Computed values

| Crystal | Space group | System | Method | Surface energy γ [J/m²] |
|---|---|---|---|---|
| Pt9Si2As6 | Fm-3m | (111) surface | r2SCAN+rVV10 | 1.12 |
| Pa2AlC(20-21) slab | P6_3/mmc, #194 | - | r2SCAN | 1.23 |
| CaYSi2Te6(100) slab | P-1, #2 | - | r2SCAN+rVV10 | 0.32 |
| orthorhombic perovskite GdGaO3(001) slab | - | - | r2SCAN | 1.49 |